compound & case & theory & maximum Cl-In-N angle [°] & smallest Cl–In–O valence angle [°] & maximum Cl-In-O angle [°] & N–In–O interatomic angle [°] \\
\hline
gaseous InCl2(dmae)⁻ & doublet, anion of: dichloro(2-dimethylaminoethoxo)indium & ωB97X-D3(BJ) & 87 & 108 & 133 & 74 \\